[DFT (PBEsol)] monoclinic InPtF6 (space group C2/m) (remark: doubtful: the average over energy may be far from the value at the Fermi level itself, and can even change the other way): D(E) averaged from about 0.2 eV below to about 0.2 eV above EF = 0.626 states/eV per atom
[SCAN] monoclinic K2HOBr (space group P21/m), (100) slab, 19.0 Å thin film: ionisation energy = 4.7 eV
[r2SCAN meta-GGA] tetragonal CoRu3TaTi3 (space group P4mm), neutral antisite Ru on the Co sublattice, supercell of 32 atoms: D(E) averaged from about 0.4 eV below to about 0.4 eV above EF = 0.377 states/eV per atom, spin polarisation in the vicinity of the Fermi level = 22.66 %, total magnetic moment per cell = 5.595 μB, maximum atom-resolved spin moment = 1.684 μB
[r2SCAN meta-GGA] GaPt2Sc2, slab cut parallel to the (100) plane, slab thickness of about 8 Å, indexed in the ordered cell, Ga atoms nearest the surface replaced with Al: D(E) averaged from about 0.2 eV below to about 0.2 eV above EF = 0.677 states/eV per atom